Relaxed structures from a DFT study of Ni(CH2CHCH2)2 adsorbed on Si-terminated NiSi2(111) precovered with 5.2 CH2CHCH2 per nm²

They can include metastable forms and reference structures, such as a clean host or a free molecule. Learned potentials proposed many of the starting structures, and made any amorphous part.

A slab (C24H40Ni37Si72), relaxed in rev-vdW-DF2 with the first 54 atoms held:
173
Lattice="11.5344 0 0 -5.7672 9.9891 0 0 0 32.5" pbc="T T F"
Si 0 2.22 6
Si 3.845 2.22 6
Si 7.69 2.22 6
Si -1.922 5.55 6
Si 1.922 5.55 6
Si 5.767 5.55 6
Si -3.845 8.879 6
Si 0 8.879 6
Si 3.845 8.879 6
Ni 1.922 1.11 6.785
Ni 5.767 1.11 6.785
Ni 9.612 1.11 6.785
Ni 0 4.44 6.785
Ni 3.845 4.44 6.785
Ni 7.69 4.44 6.785
Ni -1.922 7.769 6.785
Ni 1.922 7.769 6.785
Ni 5.767 7.769 6.785
Si 0 0 7.57
Si 3.845 0 7.57
Si 7.69 0 7.57
Si -1.922 3.33 7.57
Si 1.922 3.33 7.57
Si 5.767 3.33 7.57
Si -3.845 6.659 7.57
Si 0 6.659 7.57
Si 3.845 6.659 7.57
Si 1.922 1.11 9.139
Si 5.767 1.11 9.139
Si 9.612 1.11 9.139
Si 0 4.44 9.139
Si 3.845 4.44 9.139
Si 7.69 4.44 9.139
Si -1.922 7.769 9.139
Si 1.922 7.769 9.139
Si 5.767 7.769 9.139
Ni 0 0 9.924
Ni 3.845 0 9.924
Ni 7.69 0 9.924
Ni -1.922 3.33 9.924
Ni 1.922 3.33 9.924
Ni 5.767 3.33 9.924
Ni -3.845 6.659 9.924
Ni 0 6.659 9.924
Ni 3.845 6.659 9.924
Si 0 2.22 10.709
Si 3.845 2.22 10.709
Si 7.69 2.22 10.709
Si -1.922 5.55 10.709
Si 1.922 5.55 10.709
Si 5.767 5.55 10.709
Si -3.845 8.879 10.709
Si 0 8.879 10.709
Si 3.845 8.879 10.709
Si -1.914 3.328 12.286
Si 1.951 3.31 12.285
Si 5.781 3.339 12.299
Si 3.866 6.646 12.289
Si -3.825 6.662 12.297
Si 0.024 6.664 12.287
Si -5.728 9.946 12.29
Si -1.886 9.978 12.295
Si 1.944 9.981 12.301
Ni 0.015 2.182 12.994
Ni 3.867 2.206 13.026
Ni 1.936 5.535 13.002
Ni -1.898 5.553 13.026
Ni 0.039 8.873 13.047
Ni 7.697 2.23 13.053
Ni 5.787 5.573 13.06
Ni 3.877 8.847 13.051
Ni -3.796 8.873 13.066
Si 9.617 1.077 13.723
Si 1.959 1.113 13.846
Si 5.769 1.105 13.816
Si 0.026 4.418 13.756
Si 3.86 4.429 13.805
Si 7.702 4.459 13.819
Si 1.955 7.73 13.849
Si -1.876 7.758 13.835
Si 5.804 7.79 13.906
Si -0.028 2.163 15.349
Si 1.969 5.441 15.427
Si 7.659 2.226 15.506
Si -1.821 5.518 15.46
Si 5.844 5.642 15.529
Si 0.089 8.843 15.51
Si 3.895 8.799 15.547
Si -3.716 8.915 15.506
Si 3.86 2.258 15.561
Ni 9.57 1.077 15.944
Ni 0.045 4.33 15.994
Ni 3.97 4.491 16.032
Ni 5.774 1.071 16.051
Ni 1.918 1.182 16.115
Ni 7.76 4.458 16.064
Ni -1.804 7.727 16.097
Ni 1.987 7.698 16.101
Ni 5.919 7.879 16.215
Si 9.637 3.282 16.828
Si 3.863 0.006 16.936
Si -0.024 0.118 16.876
Si 5.812 3.359 16.938
Si 0.105 6.528 16.931
Si -3.698 6.622 16.906
Si 1.941 9.923 16.896
Si 3.201 6.287 17.482
Si 1.178 2.962 17.563
C 5.842 7.502 18.264
H 5.211 5.482 18.54
H 3.292 3.769 18.625
C 4.773 6.491 18.568
C -0.244 0.704 18.702
C -1.503 2.982 18.676
C 0.564 6.053 18.739
C 7.245 7.054 18.659
C 7.753 0.083 18.826
C -0.166 2.233 18.798
H 7.126 2.657 18.847
C 6.064 2.939 18.836
C 2.225 3.986 18.806
C 2.005 5.51 18.798
H 5.588 8.445 18.752
C 3.626 0.046 18.855
H 5.486 2.005 18.916
H 8.362 0.986 18.979
H -3.665 7.876 19.024
H 3.862 1.089 19.144
H -1.425 3.984 19.134
H -0.187 5.359 19.148
H -3.217 9.911 19.055
H 6.749 0.337 19.189
H 10.373 0.306 19.159
H 9.216 2.477 19.219
H 3.459 8.477 19.223
H 0.596 0.272 19.275
H 0.513 6.971 19.343
H -0.326 8.849 19.277
H 7.274 6.23 19.387
H 4.427 6.624 19.614
C -1.337 9.049 19.638
C 2.567 8.96 19.629
H 2.435 5.904 19.738
H 0.245 2.475 19.794
H 1.984 3.561 19.805
C 5.772 3.782 20.025
H 4.717 3.988 20.236
H 7.761 4.03 20.736
C -1.764 8.388 20.719
C 2.1 8.552 20.816
H 2.105 1.313 20.858
C 6.695 4.226 20.887
H -2.765 8.539 21.132
H -1.121 7.67 21.234
H 0.588 5.088 21.334
H 1.216 9.007 21.27
H 2.587 7.752 21.377
H 3.254 5.218 21.539
H 6.417 4.803 21.77
C 2.057 1.483 21.94
H -0.111 1.572 21.929
H 4.193 1.845 22.062
C 0.623 4.902 22.414
C 0.791 1.701 22.53
Ni 1.929 3.364 22.494
C 3.248 1.851 22.609
C 3.073 5.013 22.599
H -0.346 4.885 22.916
H 3.952 5.08 23.242
C 1.786 5.207 23.158
H 0.652 1.582 23.61
H 3.337 1.732 23.694
H 1.699 5.303 24.247

A slab (C24H40Ni37Si72), relaxed in rev-vdW-DF2 with the first 54 atoms held:
173
Lattice="11.5344 0 0 -5.7672 9.9891 0 0 0 32.5" pbc="T T F"
Si 0 2.22 6
Si 3.845 2.22 6
Si 7.69 2.22 6
Si -1.922 5.55 6
Si 1.922 5.55 6
Si 5.767 5.55 6
Si -3.845 8.879 6
Si 0 8.879 6
Si 3.845 8.879 6
Ni 1.922 1.11 6.785
Ni 5.767 1.11 6.785
Ni 9.612 1.11 6.785
Ni 0 4.44 6.785
Ni 3.845 4.44 6.785
Ni 7.69 4.44 6.785
Ni -1.922 7.769 6.785
Ni 1.922 7.769 6.785
Ni 5.767 7.769 6.785
Si 0 0 7.57
Si 3.845 0 7.57
Si 7.69 0 7.57
Si -1.922 3.33 7.57
Si 1.922 3.33 7.57
Si 5.767 3.33 7.57
Si -3.845 6.659 7.57
Si 0 6.659 7.57
Si 3.845 6.659 7.57
Si 1.922 1.11 9.139
Si 5.767 1.11 9.139
Si 9.612 1.11 9.139
Si 0 4.44 9.139
Si 3.845 4.44 9.139
Si 7.69 4.44 9.139
Si -1.922 7.769 9.139
Si 1.922 7.769 9.139
Si 5.767 7.769 9.139
Ni 0 0 9.924
Ni 3.845 0 9.924
Ni 7.69 0 9.924
Ni -1.922 3.33 9.924
Ni 1.922 3.33 9.924
Ni 5.767 3.33 9.924
Ni -3.845 6.659 9.924
Ni 0 6.659 9.924
Ni 3.845 6.659 9.924
Si 0 2.22 10.709
Si 3.845 2.22 10.709
Si 7.69 2.22 10.709
Si -1.922 5.55 10.709
Si 1.922 5.55 10.709
Si 5.767 5.55 10.709
Si -3.845 8.879 10.709
Si 0 8.879 10.709
Si 3.845 8.879 10.709
Si 7.722 0.004 12.295
Si -1.898 3.336 12.293
Si 1.959 3.308 12.274
Si 5.798 3.332 12.299
Si -3.838 6.658 12.324
Si 0.009 6.662 12.281
Si 3.896 6.655 12.286
Si -5.707 9.967 12.303
Si -1.908 9.962 12.303
Ni 0.04 2.203 13.012
Ni 3.874 2.192 13.012
Ni 1.951 5.541 12.98
Ni -1.903 5.56 13.024
Ni 0.025 8.876 13.025
Ni 3.903 8.865 13.034
Ni 7.72 2.232 13.051
Ni 5.777 5.548 13.103
Ni -3.815 8.861 13.116
Si 9.651 1.096 13.747
Si 0.027 4.443 13.749
Si 1.957 7.75 13.709
Si 5.789 1.106 13.806
Si 3.849 4.401 13.771
Si 1.971 1.109 13.865
Si 7.727 4.458 13.851
Si -1.881 7.758 13.875
Si 5.801 7.769 13.957
Si 0.07 2.227 15.399
Si 2.032 5.533 15.358
Si 3.939 2.23 15.507
Si 7.739 2.22 15.504
Si -1.841 5.549 15.507
Si 0.071 8.85 15.485
Si 3.952 8.915 15.506
Si 5.908 5.648 15.641
Si -3.742 8.934 15.627
Ni 2.026 7.812 15.91
Ni 5.845 1.06 16.045
Ni 9.685 1.147 15.976
Ni 0.105 4.442 15.981
Ni 4.047 4.46 15.989
Ni 2.002 1.226 16.133
Ni 7.787 4.444 16.111
Ni -1.805 7.739 16.141
Ni 5.84 7.856 16.259
Si 2.012 9.965 16.845
Si -1.806 3.331 16.864
Si 5.884 3.293 16.934
Si 0.232 6.6 16.9
Si 3.943 0.015 16.974
Si 0.059 0.162 17.006
Si 3.639 6.537 17.003
Si -3.723 6.684 17.059
Si 1.35 3.168 17.506
H 3.563 3.894 18.433
C 2.54 4.252 18.602
C 2.538 5.801 18.552
C 1.117 6.413 18.619
C -1.303 3.148 18.702
C 7.949 0.028 18.762
C -0.001 0.909 18.795
C 0.065 2.445 18.812
C 5.742 2.888 18.831
H 3.952 8.664 18.796
H 8.303 1.059 18.947
H 4.766 2.375 18.889
H -3.163 9.374 18.864
C -2.201 9.92 18.87
H 6.502 2.115 19.014
C -3.662 6.553 18.992
H -1.235 4.183 19.084
H 1.166 7.413 19.075
H 3.35 0.948 19.239
H 7.803 5.466 19.168
H 1.182 9.946 19.218
H 0.877 0.488 19.313
H 10.654 0.543 19.344
H 9.454 2.645 19.306
H 0.481 5.786 19.275
H -2.666 6.875 19.334
H 3.083 6.151 19.45
H 5.766 7.059 19.384
H -0.957 8.201 19.438
C 3.127 9.048 19.41
H 2.281 3.947 19.64
C 6.788 7.256 19.734
H 0.492 2.738 19.792
H 5.155 4.8 19.783
C -1.245 9.21 19.759
C 5.838 3.946 19.87
C 3.039 8.638 20.68
C -4.567 8.092 20.764
H 2.176 1.716 20.945
C 6.69 3.909 20.901
C -0.752 9.687 20.908
H 7.389 3.077 21.032
H -0.654 4.712 21.113
H 3.766 7.94 21.103
H -3.57 8.327 21.148
H 4.76 0.695 21.276
H 1.772 5.823 21.299
H 6.121 8.572 21.259
H 2.241 8.98 21.344
H -0.084 9.084 21.527
H 6.731 4.715 21.637
H -0.04 1.249 21.922
C 2.012 1.943 22.005
H 3.865 3.067 22.148
C -0.583 4.632 22.203
Ni 1.185 3.684 22.4
C 1.65 5.643 22.372
C 0.721 1.73 22.541
C 2.954 2.765 22.669
H -1.496 4.304 22.702
C 0.369 5.395 22.918
H 2.428 6.071 23.006
H 0.574 1.638 23.622
H 3.017 2.767 23.763
H 0.223 5.533 23.996

A slab (C24H40Ni37Si72), relaxed in rev-vdW-DF2 with the first 54 atoms held:
173
Lattice="11.5344 0 0 -5.7672 9.9891 0 0 0 32.5" pbc="T T F"
Si 0 2.22 6
Si 3.845 2.22 6
Si 7.69 2.22 6
Si -1.922 5.55 6
Si 1.922 5.55 6
Si 5.767 5.55 6
Si -3.845 8.879 6
Si 0 8.879 6
Si 3.845 8.879 6
Ni 1.922 1.11 6.785
Ni 5.767 1.11 6.785
Ni 9.612 1.11 6.785
Ni 0 4.44 6.785
Ni 3.845 4.44 6.785
Ni 7.69 4.44 6.785
Ni -1.922 7.769 6.785
Ni 1.922 7.769 6.785
Ni 5.767 7.769 6.785
Si 0 0 7.57
Si 3.845 0 7.57
Si 7.69 0 7.57
Si -1.922 3.33 7.57
Si 1.922 3.33 7.57
Si 5.767 3.33 7.57
Si -3.845 6.659 7.57
Si 0 6.659 7.57
Si 3.845 6.659 7.57
Si 1.922 1.11 9.139
Si 5.767 1.11 9.139
Si 9.612 1.11 9.139
Si 0 4.44 9.139
Si 3.845 4.44 9.139
Si 7.69 4.44 9.139
Si -1.922 7.769 9.139
Si 1.922 7.769 9.139
Si 5.767 7.769 9.139
Ni 0 0 9.924
Ni 3.845 0 9.924
Ni 7.69 0 9.924
Ni -1.922 3.33 9.924
Ni 1.922 3.33 9.924
Ni 5.767 3.33 9.924
Ni -3.845 6.659 9.924
Ni 0 6.659 9.924
Ni 3.845 6.659 9.924
Si 0 2.22 10.709
Si 3.845 2.22 10.709
Si 7.69 2.22 10.709
Si -1.922 5.55 10.709
Si 1.922 5.55 10.709
Si 5.767 5.55 10.709
Si -3.845 8.879 10.709
Si 0 8.879 10.709
Si 3.845 8.879 10.709
Si -1.891 3.303 12.277
Si 1.952 3.312 12.287
Si 5.794 3.328 12.294
Si -3.814 6.636 12.292
Si 0.028 6.641 12.288
Si 3.888 6.654 12.307
Si -5.744 9.96 12.293
Si -1.907 9.97 12.292
Si 1.943 9.987 12.302
Ni 0.037 2.186 13.012
Ni 3.871 2.201 13.032
Ni -1.891 5.513 13.016
Ni 1.959 5.537 13.021
Ni -3.822 8.85 13.038
Ni 0.014 8.857 13.028
Ni 7.718 2.235 13.051
Ni 5.818 5.538 13.076
Ni 3.862 8.878 13.06
Si 1.944 1.078 13.801
Si 5.798 1.089 13.764
Si 9.644 1.113 13.826
Si 0.041 4.408 13.768
Si 3.879 4.424 13.778
Si -1.905 7.73 13.799
Si 1.938 7.75 13.81
Si 5.792 7.762 13.835
Si 7.733 4.438 13.902
Si -1.819 5.465 15.417
Si 0.08 2.147 15.461
Si 3.867 2.189 15.486
Si 7.713 2.208 15.475
Si 1.987 5.527 15.476
Si -3.831 8.804 15.536
Si -0.026 8.819 15.499
Si 3.829 8.894 15.523
Si 5.845 5.57 15.564
Ni 1.98 1.04 16.042
Ni 5.787 1.048 15.999
Ni 0.105 4.347 16.002
Ni 3.918 4.421 16.015
Ni -1.919 7.661 16.044
Ni 9.641 1.138 16.081
Ni 1.9 7.739 16.065
Ni 5.745 7.786 16.086
Ni 7.777 4.442 16.212
Si 5.804 3.271 16.82
Si -1.851 3.333 16.942
Si 2.019 3.314 16.94
Si 0.001 6.557 16.906
Si 3.833 6.67 16.91
Si -1.894 9.932 16.928
Si 1.921 9.955 16.909
Si -0.002 0.027 16.971
Si -3.734 6.592 17.084
H -4.132 8.284 18.639
H 2.808 1.992 18.723
C 5.919 2.983 18.695
H -0.095 4.033 18.738
C 8.052 0.034 18.801
H 6.31 1.966 18.839
C 2.107 2.84 18.828
Ni 8.775 4.321 18.788
H 4.538 5.465 18.845
C -0.191 6.195 18.792
C 3.734 6.22 18.78
H -0.596 9.254 18.803
C -1.667 9.52 18.816
H 3.258 9.494 18.813
C 0.137 0.111 18.907
H 2.794 5.652 18.852
H 6.208 7.027 18.908
C 7.288 7.211 18.86
H -2.218 8.583 18.935
H 8.273 1.082 19.049
H 1.13 2.379 19.025
H 1.209 0.321 19.067
H 4.893 2.99 19.094
C -0.719 4.832 19.139
H 0.833 6.254 19.208
H -1.049 1.966 19.266
H -0.771 7 19.265
H 5.755 9.086 19.292
C 6.746 3.984 19.425
H 6.339 4.995 19.462
H 1.147 8.339 19.597
C 10.861 1.051 19.743
C 1.407 9.379 19.806
C 3.846 7.159 19.931
H 4.659 7.887 19.914
C 3.855 0.432 19.971
H 4.496 1.314 20.038
C 2.519 3.606 20.035
H 3.514 4.054 20.037
C -3.626 6.97 20.189
C -1.426 4.536 20.304
H -2.546 7.124 20.266
C 7.665 3.642 20.402
H 7.926 2.593 20.563
H -1.303 3.562 20.778
C 2.983 0.223 20.966
C 10.571 0.818 21.028
H -1.74 5.335 20.979
C 3.065 7.137 21.016
H -3.443 9.344 20.999
C 0.991 9.916 20.959
H 2.234 6.434 21.114
C 1.812 3.671 21.17
H 7.859 4.317 21.232
H 6.998 0.951 21.251
H 0.832 3.201 21.263
H 6.147 6.581 21.33
C 7.23 6.721 21.318
H 5.141 9.898 21.535
H 9.979 1.516 21.624
H 0.374 9.345 21.655
H 2.898 0.941 21.784
H 3.219 7.841 21.834
H 2.21 4.177 22.052
H -3.786 6.643 22.277

A slab (C24H40Ni37Si72), relaxed in rev-vdW-DF2 with the first 54 atoms held:
173
Lattice="11.5344 0 0 -5.7672 9.9891 0 0 0 32.5" pbc="T T F"
Si 0 2.22 6
Si 3.845 2.22 6
Si 7.69 2.22 6
Si -1.922 5.55 6
Si 1.922 5.55 6
Si 5.767 5.55 6
Si -3.845 8.879 6
Si 0 8.879 6
Si 3.845 8.879 6
Ni 1.922 1.11 6.785
Ni 5.767 1.11 6.785
Ni 9.612 1.11 6.785
Ni 0 4.44 6.785
Ni 3.845 4.44 6.785
Ni 7.69 4.44 6.785
Ni -1.922 7.769 6.785
Ni 1.922 7.769 6.785
Ni 5.767 7.769 6.785
Si 0 0 7.57
Si 3.845 0 7.57
Si 7.69 0 7.57
Si -1.922 3.33 7.57
Si 1.922 3.33 7.57
Si 5.767 3.33 7.57
Si -3.845 6.659 7.57
Si 0 6.659 7.57
Si 3.845 6.659 7.57
Si 1.922 1.11 9.139
Si 5.767 1.11 9.139
Si 9.612 1.11 9.139
Si 0 4.44 9.139
Si 3.845 4.44 9.139
Si 7.69 4.44 9.139
Si -1.922 7.769 9.139
Si 1.922 7.769 9.139
Si 5.767 7.769 9.139
Ni 0 0 9.924
Ni 3.845 0 9.924
Ni 7.69 0 9.924
Ni -1.922 3.33 9.924
Ni 1.922 3.33 9.924
Ni 5.767 3.33 9.924
Ni -3.845 6.659 9.924
Ni 0 6.659 9.924
Ni 3.845 6.659 9.924
Si 0 2.22 10.709
Si 3.845 2.22 10.709
Si 7.69 2.22 10.709
Si -1.922 5.55 10.709
Si 1.922 5.55 10.709
Si 5.767 5.55 10.709
Si -3.845 8.879 10.709
Si 0 8.879 10.709
Si 3.845 8.879 10.709
Si 7.721 0.004 12.295
Si -1.9 3.336 12.294
Si 1.957 3.308 12.274
Si 5.796 3.332 12.299
Si -3.84 6.658 12.323
Si 0.008 6.662 12.281
Si 3.894 6.654 12.286
Si -5.709 9.966 12.303
Si -1.91 9.962 12.302
Ni 0.038 2.203 13.011
Ni 3.872 2.192 13.013
Ni 1.95 5.54 12.98
Ni -1.904 5.561 13.024
Ni 0.024 8.876 13.024
Ni 3.901 8.865 13.034
Ni 7.718 2.233 13.052
Ni 5.775 5.548 13.102
Ni -3.817 8.86 13.115
Si 9.649 1.095 13.748
Si 1.955 7.75 13.709
Si 5.787 1.106 13.807
Si 0.025 4.442 13.75
Si 3.848 4.401 13.771
Si 1.968 1.109 13.864
Si 7.725 4.458 13.853
Si -1.883 7.758 13.874
Si 5.798 7.767 13.955
Si 0.063 2.225 15.399
Si 2.027 5.53 15.359
Si 3.934 2.229 15.508
Si 7.735 2.221 15.505
Si -1.845 5.55 15.508
Si 0.068 8.851 15.482
Si 3.948 8.914 15.507
Si 5.903 5.646 15.64
Si -3.746 8.933 15.626
Ni 2.021 7.811 15.909
Ni 5.84 1.06 16.046
Ni 9.678 1.146 15.978
Ni 0.099 4.439 15.982
Ni 4.041 4.459 15.99
Ni 1.996 1.224 16.131
Ni 7.783 4.446 16.113
Ni -1.808 7.742 16.14
Ni 5.836 7.853 16.257
Si 2.006 9.963 16.846
Si -1.811 3.331 16.869
Si 5.878 3.292 16.931
Si 0.225 6.601 16.893
Si 3.937 0.017 16.978
Si 0.053 0.156 17.002
Si 3.628 6.534 17.007
Si -3.726 6.686 17.058
Si 1.339 3.163 17.511
H 3.552 3.892 18.436
C 2.528 4.248 18.608
C 2.522 5.797 18.554
C 1.098 6.405 18.614
C -1.311 3.14 18.709
C 7.936 0.021 18.765
C -0.01 0.897 18.791
C 0.057 2.433 18.816
C 5.74 2.893 18.828
H 3.938 8.658 18.815
H 4.765 2.379 18.894
H -3.166 9.363 18.864
C -2.218 9.934 18.873
H 8.295 1.049 18.952
H 6.502 2.123 19.015
C -3.653 6.574 18.992
H -1.243 4.171 19.103
H 1.14 7.403 19.076
H 3.301 0.959 19.229
H 7.839 5.488 19.179
H 1.166 9.947 19.216
H 0.865 0.477 19.312
H 10.643 0.53 19.337
H 9.444 2.63 19.304
H 0.456 5.771 19.257
H -2.664 6.926 19.325
H 5.765 7.042 19.379
C 3.103 9.036 19.419
H 3.062 6.149 19.454
H -0.928 8.258 19.476
H 2.272 3.946 19.647
C 6.782 7.258 19.73
H 0.486 2.716 19.795
H 5.158 4.817 19.757
C -1.252 9.262 19.78
C 5.839 3.963 19.854
C 2.995 8.613 20.684
C -4.591 8.1 20.759
C 6.693 3.937 20.884
C -0.791 9.769 20.929
H 2.231 1.959 21.039
H 7.388 3.103 21.025
H 3.719 7.915 21.112
H -3.601 8.357 21.144
H -0.391 4.514 21.247
H 6.085 8.566 21.248
H 4.682 0.772 21.282
H 1.55 6.059 21.273
H 2.188 8.95 21.339
H 6.736 4.752 21.609
H -0.111 9.199 21.565
C 1.791 1.909 22.041
H 0.878 1.315 22.114
H 4.256 3.186 22.246
C 0.145 4.685 22.183
C 1.208 5.619 22.217
Ni 1.912 3.832 22.633
H -0.428 4.458 23.089
C 2.614 2.079 23.18
C 3.675 3.011 23.159
C 2.06 5.708 23.342
H 2.975 6.297 23.273
H 2.254 1.713 24.148
H 4.187 3.262 24.089
H 1.667 5.571 24.355

A slab (C24H40Ni37Si72), relaxed in rev-vdW-DF2 with the first 54 atoms held:
173
Lattice="11.5344 0 0 -5.7672 9.9891 0 0 0 32.5" pbc="T T F"
Si 0 2.22 6
Si 3.845 2.22 6
Si 7.69 2.22 6
Si -1.922 5.55 6
Si 1.922 5.55 6
Si 5.767 5.55 6
Si -3.845 8.879 6
Si 0 8.879 6
Si 3.845 8.879 6
Ni 1.922 1.11 6.785
Ni 5.767 1.11 6.785
Ni 9.612 1.11 6.785
Ni 0 4.44 6.785
Ni 3.845 4.44 6.785
Ni 7.69 4.44 6.785
Ni -1.922 7.769 6.785
Ni 1.922 7.769 6.785
Ni 5.767 7.769 6.785
Si 0 0 7.57
Si 3.845 0 7.57
Si 7.69 0 7.57
Si -1.922 3.33 7.57
Si 1.922 3.33 7.57
Si 5.767 3.33 7.57
Si -3.845 6.659 7.57
Si 0 6.659 7.57
Si 3.845 6.659 7.57
Si 1.922 1.11 9.139
Si 5.767 1.11 9.139
Si 9.612 1.11 9.139
Si 0 4.44 9.139
Si 3.845 4.44 9.139
Si 7.69 4.44 9.139
Si -1.922 7.769 9.139
Si 1.922 7.769 9.139
Si 5.767 7.769 9.139
Ni 0 0 9.924
Ni 3.845 0 9.924
Ni 7.69 0 9.924
Ni -1.922 3.33 9.924
Ni 1.922 3.33 9.924
Ni 5.767 3.33 9.924
Ni -3.845 6.659 9.924
Ni 0 6.659 9.924
Ni 3.845 6.659 9.924
Si 0 2.22 10.709
Si 3.845 2.22 10.709
Si 7.69 2.22 10.709
Si -1.922 5.55 10.709
Si 1.922 5.55 10.709
Si 5.767 5.55 10.709
Si -3.845 8.879 10.709
Si 0 8.879 10.709
Si 3.845 8.879 10.709
Si -1.885 3.298 12.281
Si 1.949 3.311 12.286
Si 5.793 3.33 12.292
Si -3.804 6.641 12.287
Si 0.035 6.637 12.279
Si 3.865 6.642 12.293
Si -5.734 9.967 12.295
Si -1.884 9.98 12.292
Si 1.963 9.958 12.297
Ni 0.037 2.2 13.045
Ni 3.877 2.218 13.037
Ni 7.714 2.196 13.014
Ni -1.868 5.509 13.028
Ni 1.939 5.522 13.033
Ni 0.04 8.849 13.035
Ni -3.804 8.86 13.034
Ni 5.798 5.563 13.055
Ni 3.89 8.847 13.074
Si 1.96 1.095 13.807
Si 5.796 1.084 13.774
Si 9.637 1.098 13.79
Si 3.868 4.432 13.812
Si 7.727 4.413 13.751
Si -1.883 7.733 13.775
Si 1.957 7.737 13.828
Si 0.044 4.403 13.868
Si 5.821 7.771 13.86
Si -1.835 5.438 15.434
Si 0.053 2.177 15.488
Si 3.886 2.22 15.494
Si 7.699 2.166 15.482
Si 1.929 5.504 15.46
Si 5.81 5.551 15.461
Si 0.058 8.835 15.479
Si 3.917 8.845 15.52
Si -3.727 8.858 15.462
Ni 5.78 1.06 16.009
Ni 9.624 1.102 16.029
Ni 7.71 4.377 15.983
Ni -1.851 7.682 16.021
Ni 1.991 1.068 16.062
Ni 3.881 4.446 16.071
Ni 1.982 7.713 16.093
Ni 0.054 4.364 16.178
Ni 5.907 7.787 16.178
Si -3.698 6.535 16.799
Si 0.033 0.055 16.907
Si 1.981 3.297 16.949
Si 5.791 3.297 16.904
Si 0.027 6.635 16.948
Si 3.903 6.623 16.899
Si -1.862 9.948 16.939
Si 1.953 9.951 16.904
Si 9.612 3.283 17
C 6.112 7.426 18.27
C 7.226 6.463 18.587
C 4.69 7.079 18.609
H 6.41 8.399 18.649
H -0.478 1.489 18.694
Ni 0.172 5.361 18.739
C 7.499 0.036 18.816
C 11.155 0.393 18.77
H 5.05 2.06 18.795
C 5.718 2.94 18.811
C 2.01 2.992 18.848
H 6.881 5.457 18.842
C -1.84 9.407 18.812
H 6.423 0.257 18.919
C 9.261 3.672 18.9
H 2.652 5.663 18.858
H -1.02 8.676 18.852
H -2.772 8.813 18.858
H 10.135 0.034 18.964
H 1.418 2.085 18.991
H 8.173 3.794 18.977
H -1.858 4.709 18.953
H 4.154 7.972 18.954
H 6.694 2.548 19.126
H 3.054 2.724 19.069
H 1.878 7.855 19.117
H 8.034 0.914 19.207
H 4.605 6.311 19.387
H -3.634 6.827 19.376
H 4.199 4.333 19.542
C 2.037 8.811 19.626
C 1.952 5.387 19.651
H 1.585 0.286 19.763
C 5.174 3.911 19.793
C 1.529 4.071 19.753
H -1.636 6.834 19.75
C 0.53 0.051 19.9
C 3.991 0.328 19.995
H 3.286 1.159 20.028
C 9.784 2.887 20.047
C -0.637 6.558 20.109
H 0.026 7.43 20.107
H -0.665 2.847 20.15
H 1.918 6.062 20.506
H 1.043 3.756 20.685
C 2.423 8.822 20.907
H 7.969 2.295 21.007
C 9.061 2.287 21
C 5.73 4.271 20.956
C 4.798 0.177 21.053
H -0.239 9.358 21.125
C 5.936 9.494 21.069
H 6.704 3.901 21.282
H 4.902 9.212 21.276
C -0.679 5.891 21.407
H -2.774 5.529 21.519
H 2.608 7.896 21.457
H 2.569 9.755 21.454
H 5.227 4.977 21.621
H 9.555 1.771 21.825
H -4.854 9.294 21.843
H 4.75 0.879 21.888
H 0.271 5.772 21.943
C -1.797 5.434 22.001
H -1.773 4.955 22.98
